DFT results

Crystal, Space group, Case, Theory, Remark, Result
(100) GaCu2Ca2 surface, "Immm, #71", 6.3 Å film, r²SCAN+D3(BJ)-ATM, doubtful, density of states within about 0.2 eV of the Fermi level 0.556 states/eV per atom
In2PAs, P3m1, "neutral As vacancy, 36-atom cell", DFT (r2SCAN), -, mean outward shift of the defect site's first shell of neighbours -0.209 Å; largest shift of a host atom 0.449 Å
SiO2 (silica), "P6322, #182", "Cr_Si defect, 1 in 12", r²SCAN+rVV10, -, net spin moment of the cell 2 μB; largest spin moment on one atom 1.588 μB
Ti2GaC, R3m, "(11-20) surface, 7.6 Å film", DFT-PBEsol, -, density of states within about 0.2 eV of the Fermi level 0.836 states/eV per atom
ZnCu2GeTe4, "I-4, #82", "Mn_Zn defect, 1 in 4", DFT-PBEsol, "doubtful: the moment doesn't fit the electron count, so bands are partly filled on this k-mesh", net spin moment of the cell 4.63 μB; largest spin moment on one atom 4.026 μB
TiCo3, I4/mmm, -, PBEsol+DMFT, -, largest lasting moment of a d shell in the paramagnet 0.432 μB; mass enhancement of the quasiparticles 1.696
BeZnTe2, Pmc21, "neutral Te vacancy (site 1 of 2), 32-atom cell, from the pure elements", hybrid DFT (HSE06), -, formation energy 3.63 eV
M-type gadolinium tantalate, "C2/c, #15", "Se_Ta defect, 1 in 4", DFT-PBEsol, -, lattice constant a 6.979 Å; lattice constant b 11.04 Å; lattice constant c 5.055 Å; mean distance from the doped site to its 4 nearest neighbours 1.827 Å; change in volume per atom 0.175 %
Co2ScYMg3, "C2/m, #12", -, SevenNet-l3i5 (machine-learned potential), -, formation energy -0.15 eV/atom
Ga12TiY3, "P4/mmm, #123", "neutral Vac_Ga defect (site 2 of 5), 32-atom cell", DFT (r2SCAN), -, mean outward shift of the defect site's first shell of neighbours -0.111 Å; largest shift of a host atom 0.561 Å
Al2Ga6AsSb7, "P3m1, #156", "neutral Vac_Al defect (site 2 of 2), 48-atom cell, from the pure elements", DFT (r2SCAN), -, formation energy 2.57 eV
TiGeO4, "Pmc21, #26", "N_O defect (next to 2 Ge and 1 Ti), 1 in 16", r²SCAN50, doubtful, calculated widest gap near the Fermi level 6.585 eV
Ta7Ni6, R-3m, "W substituting for Ta (15-fold site), 1 in 28", BEEF-vdW, -, density of states within about 0.4 eV of the Fermi level 0.952 states/eV per atom
(001) Ga6AuRu5 surface, "Immm, #71", 19.1 Å film, r²SCAN+rVV10+SOC, -, density of states within about 0.2 eV of the Fermi level 0.502 states/eV per atom
Co3Pt3Ni, R3m, -, EAM (force field), -, shear modulus (Hill average) 62.92 GPa; Young's modulus (Hill average) 171.5 GPa; elastic constant C11 310.5 GPa; elastic constant C12 170.8 GPa; elastic constant C13 149.4 GPa; elastic constant C33 311.6 GPa
WK2Cl4Br2, "I4/m, #87", "Mo_W defect, 1 in 4", DFT-PBEsol, -, spin polarisation near the Fermi level 97.00 %; net spin moment of the cell 8 μB; largest spin moment on one atom 1.842 μB
(10-10) Zn3S2Se surface, "P31m, #157", 11.5 Å film, DFT (LDA), -, ionization energy 5.99 eV
SnAgFrF6, "P312, #149", -, r²SCAN+SOC, -, volume 22.4 Å³/atom
CaPt2Ga2, I4/mmm, "(100) surface, 4.1 Å film", DFT-PBEsol, doubtful, density of states within about 0.2 eV of the Fermi level 0.609 states/eV per atom
Si8C6SnGe, "Pm, #6", -, DFT-PBEsol, -, calculated band gap 0.00 eV
Al4CuNi2, "R3m, #160", "neutral Vac_Al defect (site 1 of 4), 28-atom cell", hybrid DFT (HSE06), -, density of states within about 0.4 eV of the Fermi level 0.343 states/eV per atom
Ba8AuIn2, C2/m, "(001) surface, 7.6 Å film", HSE12s, -, work function 2.48 eV
(11-20) Ba2Zn2SiSn surface, "P-6m2, #187", 4.5 Å film, DFT-PBEsol, -, ionization energy 3.02 eV
(001) CrInO3 surface, "Pnma, #62", 10.3 Å film, DFT (r2SCAN), not the ground state, net magnetic moment 0.60 μB/atom